Formula & System & Functional & Remark & d(In_mol···H_inh), shortest [Å] & Vertical distance of the precursor's In above the undisturbed layer's highest heavy atom [Å] & net charge of the adsorbed molecule by Bader charge analysis [e] \\
\hline
amorphous HfO$_2$ surface with an OH density of 6.7 nm⁻² & (cyclopentadienyl)indium adsorbed on a full inhibitor layer of (dimethylamino)trimethylsilane (bound by SiMe3(NMe2) + H* → SiC3H9* + C2H7N; 2.5 per nm²), 1.19 nm² surface unit cell & r2SCAN+rVV10 & one patch of a glass that a learned potential made & 2.97 & -0.4 & 0.05 \\